Simulation summary

Task: estimate the one-shot HSE06 on r2SCAN+rVV10 orbitals and geometries result for a freestanding ZrO2 membrane with (101) faces and 6 cation layers, derived from the tetragonal P42/nmc polymorph (indexed on a 3.6 × 3.6 × 5.2 Å cell, bare, doped with 1 Ti for Zr per 45 Å² cell, dopants in the second cation layer) (remark: the same calculation in r2SCAN+rVV10 missed its lab check).
Answer: Ti segregation energy relative to the film centre (negative if favourable) -0.154 eV per Ti

Task: estimate the r2SCAN+rVV10 result for a free-standing (100) film of 6 cation layers cut from polar orthorhombic (Pca21) HfO2 (polar axis c, 1×2 cell, bare, doped with 1 Ti for Hf per 51 Å² cell, dopants in the second cation layer) (remark: this method missed its lab check; the doped film is only metastable with the dopants in the middle).
Answer: Ti segregation energy relative to the film centre (negative if favourable) -0.129 eV per Ti

Q: What does r2SCAN+rVV10 give for a free-standing (100) film of 6 cation layers cut from polar orthorhombic (Pca21) Hf0.5Zr0.5O2 (polar axis c, Hf and Zr in alternate planes, 1×2 cell, bare, doped with 1 Ti for Hf per 51 Å² cell, dopants in the second cation layer at the face with the lower vacuum level before doping) (remark: this method missed its lab check; the doped film is only metastable with the dopants in the middle)?
A: The Ti segregation energy relative to the film centre (negative if favourable) is -0.024 eV per Ti.